{"compound": "ilmenite-type MnGeO3", "system": "at 15 gigapascals", "method": "LAK", "electron effective mass [m_0]": 0.36}